Computed values

* gaseous CrO2(OH)(OtBu)⁻, doublet, anion of: (tert-butoxo)(hydroxo)dioxochromium: ωB97X-D3(BJ) shortest Cr–O bond length (central atom to ligand) 1.586 Å, longest center-to-ligand Cr–O distance 1.839 Å, θ_min(O–Cr–O) 93 deg, widest O–Cr–O angle 117 deg